DFT results

formula; space group; theory; largest atomic moment [μB]; magnetisation [T]; lead of parallel spins over the best other order [meV per magnetic atom]
Fe2As2O7; C2; r2SCAN+U; 3.51; 0.00; -9